{"compound": "orthorhombic Sc4SiS2", "space_group": "No. 63", "method": "r2SCAN", "formation energy [eV per atom]": -1.49}
{"compound": "Li2RuO3", "space_group": "C2/m", "system": "(001) surface", "method": "r2SCAN", "work function [eV]": 2.27}
{"compound": "rhombohedral LiTbS2", "space_group": "No. 166", "method": "r2SCAN+rVV10", "formation energy [eV per atom]": -2.13}
{"compound": "triclinic BiAu3(NO2)4(NO3)16", "space_group": "No. 2", "system": "(001) surface plane", "method": "r2SCAN+rVV10", "surface energy [J/m²]": 0.23}